Calculated properties

GGA-PBEsol run on PaSnGe (space group Cmcm) finished: mean atomic volume = 23 Å^3/atom
r²SCAN run on Zn3IrCa (space group #129) finished: D_calc = 7.40 g/cm3, formation energy ΔEcp relative to the most competing phases = 40 meV atom⁻¹, cohesive energy (E_coh) = 3.08 eV per atom, total DOS at the Fermi energy = 0.42 per eV per atom
r²SCAN run on GdNiO3 (space group Pnma) finished: mean atomic volume = 11 Å^3/atom
r²SCAN run on Hf6In3C4 (space group P-6m2), (0001) surface finished: vacuum work function = 4.2 eV
HSE06 run on Zn3K2O4 (space group #15) finished: calculated lowest direct bandgap = 3.12 eV
r²SCAN run on VCrN2 (space group #194), (10-10) face finished: surface energy per unit area = 2.7 J/m2
r²SCAN run on Ti2HfNaN4 (space group #160) finished: K0 = 173 GPa
r²SCAN+rVV10 run on HfMgSe3 (space group #70), Li interstitial defect (Li_i) (remark: in a cell of 20 atoms, may include the filling of a band) finished: E_bind (single Li interstitial) = 1.19 eV, insertion voltage V_ins (one Li atom added) = 1.19 V
r²SCAN+rVV10 run on MnTaN2 (space group Cmcm), (010) surface finished: vacuum work function = 4.4 eV
GGA-PBEsol run on TaTlO3 (space group #221) finished: K0 = 206 GPa
PET-MAD, by classical dynamics at 300 K run on Hf6BaN9 (space group #148), temperature: 1200 finished: linear thermal expansion coefficient at 300 K from molecular dynamics with a universal interatomic potential = 8.8 ppm/°C
the study of a defect (r²SCAN+rVV10, against HSE06's band edges, with one trapped carrier's self-interaction removed) run on SnZn2SiN4 (space group #7), Al-for-Si substitution (Al_Si) finished: energy of formation of the defect with the Fermi energy at the gap centre, in the growth limit that favours it = 0.89 eV